With DFT-HSE06, we obtain for a V_O filled by one H in amorphous Sn-Zn-O, Sn:Zn = 1:1 (remark: a learned potential made the glass; not checked against measurements) a SD over sites of the vacancy-filling reaction energy per H atom, H2 gas as source, charge 0 before and +1 after filling, E_F = E_CBM of 0.42 eV and a SD over sites of the vacancy-filling reaction energy per H atom, H2 gas as source, charge +2 before and +1 after filling, E_F = E_CBM of 0.35 eV.
With PBEsol on r²SCAN+rVV10 geometries, we obtain for a short-circuited TaN(111)/Hf0.5Zr0.5O2(001)/TaN(111) capacitor with a polar Pca2_1 film and Ta-terminated electrodes (8 cation planes thick, ordered alloy, rock-salt TaN strained to fit the film, abrupt single-domain model, polarization counted from cubic fluorite, with 1/2 O removed and 1/2 N added for each outermost cation at its top interface, polarized away from the top interface) (remark: the same calculation in HSE06 missed its lab check; an electrode reconstructed) an electron Schottky barrier height with polarization pointing away from the interface of 1.16 eV, an electron barrier height for polarization directed toward the interface of 1.59 eV, a Φ_p (P pointing away from the interface) of 2.89 eV and a hole barrier height for polarization directed toward the interface of 2.46 eV.
Calculations on the addition OsO4(g) + HI(g) → OsO3(OH)I(g) with transition-state theory with Eckart tunneling on PBE0-D3(BJ)//ωB97X-D3(BJ) (remark: not checked against measurements; may be far slower at low pressure) yield a log10 k at 100 °C (high-pressure limit, k in cm³ molecule⁻¹ s⁻¹) of -22.3, a log10 k at 200 °C (high-pressure limit, k in cm³ molecule⁻¹ s⁻¹) of -20.2, a log10 k at 300 °C (high-pressure limit, k in cm³ molecule⁻¹ s⁻¹) of -18.9 and a log10 k at 400 °C (high-pressure limit, k in cm³ molecule⁻¹ s⁻¹) of -17.9.
With r²SCAN ΔSCF on r²SCAN+rVV10 geometries, we obtain for a surface Zr atom (bonded to 6 O, and to N of the adsorbate; 0.8 Å below the adsorbate-free surface's top heavy atom; one of 2 alike) beside intact adsorbed Zr(NEtMe)4 on clean (-111) face of ZrO2 in the monoclinic phase (adsorbed at a surface density of 0.75 × 10¹⁴ per cm²) (remark: its lab check passed, but had no case like this; its calibration, in a metal, may not carry over; less sure for a transition metal in a compound) an E_B(Zr 3d5/2) (adsorbate-free surface E_vac = 0, calibrated to one experimental line) of 186.44 eV.